Simulation summary

MS1 run on Fe5Pt3 (space group #119), under 6 GPa finished: density of states within about 0.2 eV of the Fermi energy = 0.679 states/eV per atom, spin polarization around the Fermi energy = -58.15 %, highest spin moment of any atom = 3.089 μB
MACE-MPA-0+D3(BJ) (machine-learned potential) run on C34H28N4 (space group #12) finished: lowest optical-branch frequency at the BZ center (negative for an imaginary mode) = 44.23 cm-1
r2SCAN meta-GGA run on BaPtO3 (space group Cmcm) finished: directional harmonic mean hole mass ⟨1/mh*⟩⁻¹ = 1.718 m0, shear modulus (VRH average) = 65.25 GPa, E_Hill = 171.5 GPa, Hill-averaged Poisson ratio = 0.314, isotropic aggregate VP = 5.124 km/s
AM05 run on LuRu2GeC (space group #63) finished: density of states within about 0.2 eV of the Fermi energy = 0.502 states/eV per atom